Calculated properties

Y-Cu-Zn compound YCu3Zn2 (P6/mmm) by r2SCAN -> formation energy from the elements -0.26 eV per atom
NiBrCl2 (P-1) by r2SCAN+U+rVV10 -> formation energy from the elements -0.73 eV per atom
lanthanum indium germanide La2InGe2 (P4/mbm) by r2SCAN -> formation energy from the elements -0.87 eV per atom
Y6C4Te (Cmcm) by r2SCAN -> formation energy from the elements -0.63 eV per atom
ytterbium cobalt germanide Yb5Co4Ge10 (P4/mbm) by r2SCAN -> formation energy from the elements -0.52 eV per atom
Sr13Pd2 (P-1) by r2SCAN -> formation energy from the elements -0.20 eV per atom
Y-Ir-Al compound YIr2Al2 (I4/mmm) by r2SCAN -> formation energy from the elements -0.95 eV per atom
PdGa2Br4Cl4 (C2/m) by r2SCAN+rVV10 -> formation energy from the elements -0.99 eV per atom
HgOsCl5 (P-1) by r2SCAN+rVV10 -> formation energy from the elements -0.65 eV per atom
Y-Mg-Ir-Cu compound Y3Mg3IrCu2 (P-62m) by r2SCAN -> formation energy from the elements -0.34 eV per atom
Ca-Zn-In-Ga compound Ca2Zn3InGa4 (P-4m2) by r2SCAN -> formation energy from the elements -0.39 eV per atom
Ti-Co-Cu compound TiCoCu (Cmcm) by r2SCAN -> formation energy from the elements -0.21 eV per atom